Calculated properties

PBE run on Hf2Zr4C3N3 [C2/m], (100) surface, 9.8 Å film finished: ⟨d_NN⟩ = 2.199 angstrom, height difference between the highest and lowest nuclei in the film = 8.127 angstrom, shortest interatomic distance d_min = 2.129 angstrom